First-principles data

1. Ti2TaPd3Ge3 in Amm2: r²SCAN distance from Pd to its farthest first-shell neighbor 3.055 angstrom
2. cubic perovskite NbCaO₃: r²SCAN bulk modulus B 194 GPa
3. AgCoGe₂ in Pmn2₁, No. 31: GGA-PBE formation enthalpy 0.08 eV/atom
4. cubic strontium hafnium oxide, at 4 GPa: GGA-PBE (remark: without LO-TO splitting) highest phonon wavenumber at q = 0 (without LO–TO splitting) 599 cm^-1
5. GeHf₂N₄ in P2₁/m, No. 11: mBJ (remark: doubtful) electron band mass 0.53 m0
6. B1 tantalum(IV) carbide: GGA-PBE bulk modulus B 326 GPa; vs experiment: bulk modulus 330 GPa (298 K, isothermal)
7. KLaCr2O6 in P4/mmm, at 2 GPa: PET-OMat-S (machine-learned potential) (remark: without LO-TO splitting) highest phonon wavenumber at q = 0 (without LO–TO splitting) 527 cm^-1
8. PdNi in P-6m2, -0.75% biaxial strain in the (10-10) plane: CHGNet 0.3.0 (machine-learned potential) E_strained − E_unstrained 1.100 meV/atom, avg. in-plane stress (+ = tension) -1.736 GPa
9. GeHf₃O₈ in P312, No. 149: r²SCAN (remark: doubtful) harmonic mean of the directional hole effective masses 2.852 m0
10. AlNbN2 in R-3m: MACE-MPA-0 (machine-learned potential) bulk modulus B 264 GPa
11. Y₂MgTe₄ in P6̄m2, No. 187, biaxial ε_∥ = +2%, (0001) plane: DFT-LDA computed smallest direct gap 0.951 eV
12. Sn₂Ru₂Th in I4/mmm, No. 139: PET-OMat-S (machine-learned potential) bulk modulus B 127 GPa